Simulation summary

GGA-PBEsol run on a 5-atom Al cluster on bare Si(100), with buckled dimers (p(2×2)), lowest form found, unreacted with the surface (remark: the same calculation in r2SCAN+rVV10 missed its lab check; the flat form isn't level) finished: reaction energy for cluster(N) → cluster(N−1) + isolated adatom, all adsorbed = 0.50 eV